crystal & space group & system & functional & result \\
\hline
AgTe4 & C2 & temperature: 600, bands: hse06, carriers: electrons, doping: 19 & strained cells' levels (r2SCAN, without spin-orbit coupling) & electron DP constant 2.3 eV \\
Hg4BeTe5 & #82 & - & r2SCAN+rVV10 & mean atomic volume 31.8 Å^3/atom \\
HfTeS & #12 & temperature: 600, bands: hse06 & Boltzmann transport with scattering in proportion to the density of states (r2SCAN's bands fitted to HSE06's, with spin-orbit coupling) & Seebeck coefficient S at 600 K and zero doping for a scattering rate proportional to the density of states 134 μV K⁻¹ \\
Tl2Hg4AlBr3Cl6 & #1 & - & HSEsol & E_f -0.95 eV/atom \\
ScC & R-3c & - & PBEsol & mean atomic volume 12.6 Å^3/atom \\
AuScO2 & #166 & - & r2SCAN, Reuss's bound at 300 K & r2SCAN Reuss-averaged bulk modulus at 300 K 137.9 GPa \\
CaY2S3 & #194 & - & r²SCAN & RMS Fermi velocity v_F,rms 6.41 10⁵ m/s; intraband plasma frequency for a-axis polarisation 3.56 eV; intraband plasma frequency for b-axis polarisation 3.56 eV; ω_p,c 3.77 eV \\
AgTe2 & P-3m1 & - & r²SCAN & RMS Fermi velocity v_F,rms 10.08 10⁵ m/s; intraband plasma frequency for a-axis polarisation 6.40 eV; intraband plasma frequency for b-axis polarisation 6.40 eV; ω_p,c 7.71 eV \\
Mg3Au4Zn & #123 & - & r²SCAN & ρ_ph(300 K) along the best-conducting direction (r2SCAN) 7.43 μΩ·cm; r2SCAN electrical resistivity anisotropy ratio (max/min) 1.39; phonon contribution to the resistivity at 77 K (Ziman formula, r2SCAN meta-GGA) 1.85 μΩ·cm; temperature coefficient of resistivity (TCR) due to electron-phonon scattering at 300 K, calculated with r2SCAN 0.342 % per K; Drude relaxation time at 300 K (r2SCAN) 8.8 fs; ħω_p (r²SCAN) 8.22 eV \\
Tl2SeO3 & #147 & - & r2SCAN+rVV10 & mean atomic volume 20.0 Å^3/atom \\
LiTiO(AsO4) & Cmme & - & HSE06+D3 & total magnetic moment per atom 0.00 Bohr magnetons per atom \\
HfSnO4 & #31 & - & r²SCAN & high-frequency dielectric constant ε_∞ (r2SCAN) 4.21 \\
FeSn2SbO8 (110) surface & #71 & - & r2SCAN+U & specific surface energy 1.38 J m⁻² \\
Rh7As5Se11 & #146 & - & r²SCAN & total magnetic moment per atom 0.00 Bohr magnetons per atom \\
ScTaCN & P4/mmm & spin-orbit: if heavy & the bands' velocities (r2SCAN, with PBEsol's spin-orbit correction) & plasma frequency (r2SCAN, with any SOC correction) 6.22 eV \\
PbPtSe3 & #148 & - & perturbation theory (r2SCAN) & AMSET input high-frequency relative permittivity 21.1 \\